Simulation summary

According to r²SCAN, LiIn2GaF6 (space group Fm-3m) has an atomic volume of 13.7 Å³ per atom. At the r2SCAN+rVV10, from the Fermi surface level, Ag3CdIn4 (space group P1) shows a mean intraband plasma frequency of 5.75 eV. According to Boltzmann equation in PET-MAD, on a structure that the potential relaxed and DFT didn't, CuAlO2 (space group P63/mmc) (temperature: 300) has a ratio of coherences' conductivity κ_C to total lattice thermal conductivity at 300 K (Boltzmann equation, machine-learned force field) of 0.49 %, a fraction of the scattering of heat-carrying phonons arising from four-phonon (4ph) processes at 300 K in a Boltzmann transport calculation with a machine learning interatomic potential (MLIP) of 6.9 %, a Λ at κ_cum/κ_L = 0.5 (MLP-based phonon BTE, 300 K) of 79.1 nm, a κ_ph(300 K) along a from Boltzmann transport with a machine-learned force field of 52.51 W/(m·K), a BTE-calculated LTC along the b axis at 300 K using a machine-learning force field (MLFF) of 52.51 W/(m·K) and a lattice contribution to the c-axis thermal conductivity at 300 K from Boltzmann transport theory with a machine learning potential (MLP) of 66.19 W/(m·K). Experiment gives CuAlO2 (delafossite, R-3m) a thermal conductivity of 3.5 W/(m K) (298 K). At the a learned potential, harmonic, on a structure that the potential relaxed and DFT didn't level, cubic NiPt7Si4 (space group P-43m) shows a wavenumber of the lowest-lying q = 0 optical phonon computed with an ML potential (negative for an unstable mode) of 92 cm⁻¹, a MLIP highest zone-center phonon frequency without the non-analytical correction of 428 cm⁻¹, a MLIP-predicted frequency of the softest cell-doubling mode (negative for an unstable mode) of 58 cm⁻¹, a most negative phonon frequency (MLIP, 0 if no imaginary modes) of 0 cm⁻¹, a phonon ω_max (MLIP) of 428 cm⁻¹ and a MLIP-predicted mean phonon wavenumber of 204 cm⁻¹.